1. CrPd9Au2 (space group I4/mmm): DFT-PBEsol (remark: doubtful) total magnetic moment per atom 0.24 Bohr magnetons per atom
2. Hf2Mn4Al3 (space group P-3m1), ferromagnetic: DFT (LDA) total magnetic moment per atom 0.33 Bohr magnetons per atom
3. CsIrF6 (space group R-3m), uniaxial [0001] strain of +1.5%: SCAN total magnetic moment per atom 0.25 Bohr magnetons per atom
4. BaNiO2 (space group P3_121), ferromagnetic alignment: DFT-HSE06 total magnetic moment per atom 0.50 Bohr magnetons per atom
5. Li2GaMnSe4 (space group P2/m): DFT-PBEsol total magnetic moment per atom 0.45 Bohr magnetons per atom
6. Nb2CoIrNi8 (space group P-4m2), uniaxial [100] strain of -1.6%: DFT-PBEsol total magnetic moment per atom 0.24 Bohr magnetons per atom
7. Co4PtNi3 (space group C2/m), (100) biaxial strain, ε = -0.75%: DFT-PBEsol total magnetic moment per atom 1.15 Bohr magnetons per atom
8. Ca2CrTaO6 (space group C2/m): DFT-HSE06 total magnetic moment per atom 0.30 Bohr magnetons per atom
9. Na2FeBr4 (space group Cmmm), uud state: DFT-HSE06 total magnetic moment per atom 0.19 Bohr magnetons per atom
10. Cr3Rh13 (space group Amm2), at 4 GPa: mBEEF total magnetic moment per atom 0.31 Bohr magnetons per atom
11. Cs2RuF6 (space group Fm-3m): DFT-PBEsol total magnetic moment per atom 0.22 Bohr magnetons per atom
12. iron monoboride (space group I4_1/amd), at 10 GPa: DFT-PBEsol total magnetic moment per atom 0.64 Bohr magnetons per atom; vs observed: FeB (Pnma) at ambient pressure: saturation moment per atom = 0.56 μB (extrapolated to 0 K)